Simulation summary

We ran LDA on a sheet of MgPbBr4 (space group P2/m) (layer number N = 1) (remark: doubtful: it includes the strain energy of another functional's geometry) and found that its ΔHf is -1.42 eV/atom.
When Pt2Cu2Al (space group R-3m) is calculated with r²SCAN+rVV10+SOC, the electronic DOS in a window of about ±0.4 eV centered on the Fermi energy is 0.545 states/eV per atom.